First-principles data

formula & symmetry & theory & result \\
\hline
AlHf2Mo & Fm-3m & r2SCAN & ⟨V_Bader⟩(Hf) 15.7 Å^3; ⟨V_Bader⟩(Mo) 24.2 Å^3; ⟨V_Bader⟩(Al) 18.5 Å^3 \\
Mg6NiPt5 & Cmmm & r2SCAN & ⟨V_Bader⟩(Mg) 5.2 Å^3; ⟨V_Bader⟩(Ni) 18.7 Å^3; ⟨V_Bader⟩(Pt) 26.6 Å^3 \\
Ni15O28 & P1 & r2SCAN+U & ⟨V_Bader⟩(Ni) 7.0 Å^3; ⟨V_Bader⟩(O) 12.4 Å^3 \\
Gd4B3C4 & P2/m & r2SCAN & ⟨V_Bader⟩(Gd) 16.1 Å^3; ⟨V_Bader⟩(B) 8.3 Å^3; ⟨V_Bader⟩(C) 17.3 Å^3 \\
Au2BiSb2 & R-3m & r2SCAN+rVV10 & ⟨V_Bader⟩(Au) 26.6 Å^3; ⟨V_Bader⟩(Bi) 25.4 Å^3; ⟨V_Bader⟩(Sb) 28.5 Å^3 \\
ErH3 & P-3c1 & r2SCAN & ⟨V_Bader⟩(Er) 13.9 Å^3; ⟨V_Bader⟩(H) 7.5 Å^3 \\
Ba4NPd & C2/m & r2SCAN+rVV10 & ⟨V_Bader⟩(Ba) 44.3 Å^3; ⟨V_Bader⟩(Pd) 41.1 Å^3; ⟨V_Bader⟩(N) 21.1 Å^3 \\
AgBaSe4Ta & P2_1/m & r2SCAN+rVV10 & ⟨V_Bader⟩(Ag) 21.8 Å^3; ⟨V_Bader⟩(Ba) 28.2 Å^3; ⟨V_Bader⟩(Ta) 15.2 Å^3; ⟨V_Bader⟩(Se) 33.9 Å^3 \\